[MACE-MPA-0 (machine-learned potential)] InNbS3, free-standing 2D crystal, in-plane εxx = εyy = +1.5%: strain energy = 2.312 meV/atom, average in-plane stress (tensile positive) = 0.998 N/m
[DFT-PBEsol] vanadium monoselenide in P63mc: near-Fermi-level density of states (DOS, window half-width ≈ 0.2 eV) = 0.669 states/eV per atom, mean magnitude of the group velocity on the Fermi surface = 2.752 10⁵ m/s, spin polarization near EF = 88.54 %, max. atomic spin moment ms = 2.454 μ_B, energy difference ΔE vs. the rock salt (B1) structure = 126.1 meV/atom